First-principles data

Compound & Case & Functional & Remark & Reaction energy for Al doping from corundum with monoclinic HfO$_{2}$ as the by-product [eV per Al] \\
\hline
freestanding HfO$_{2}$ membrane with (100) faces and 6 cation layers, derived from the polar oIII polymorph (Pca2_1) & c as the polar axis, adsorbate-free 1×2 supercell of area 51 Å² containing 2 Al_Hf and 1 V_O, dopants in the second cation layer from the surface & one-shot HSE06 on r2SCAN+rVV10 orbitals and geometries & not checked against measurements; the doped film is only metastable & 0.708 \\